Simulation summary

Within PBEsol, the (100) facet of CoCuSi2 (Pmn21) (slab thickness = 6.8 Å) is found to have a density of states N(E) averaged over approximately EF ± 0.2 eV of 0.467 states/eV per atom.

Y2BiO2 (I4/mmm) was studied in r2SCAN (remark: doubtful), where its density of states N(E) averaged over approximately EF ± 0.2 eV equals 0.116 states/eV per atom.

Within MACE-MPA-0 (machine-learned potential), Pt2GeSi (Pmc21) is found to have an average volume per atom of 16.0 Å³ per atom.

Within rVV10, a 2D sheet of YCl3 (C2/m) (2L) (remark: doubtful) is found to have a harmonic average of the effective mass of holes over crystal directions of 4.486 m_e.

Within LDA, Y2Sc2InGaN6 (C2) is found to have a harmonic average of the effective mass of holes over crystal directions of 0.925 m_e.

Within HSE06@PBE, the (11-20) surface of GaAlN2 (P3m1) (6.3 Å film) is found to have an ionization potential (IP) of 6.75 eV.

Within PBE, the (11-20) surface of Al4PAs2Sb (R3m) (4.1 Å film) is found to have an ionization potential (IP) of 5.57 eV.

Within r2SCAN, Ca2Ni5Zn5 (P-3m1) is found to have a density of states N(E) averaged over approximately EF ± 0.4 eV of 0.592 states/eV per atom.